1. GeSiO4 (#65), (100) surface, 12.3 Å thick: DFT (PBE) calculated Eg^dir 2.590 eV
2. Li3Al2GaO6 (#157), (10-10) surface, 9.3 Å thick: HSE06@PBE calculated Eg^dir 3.698 eV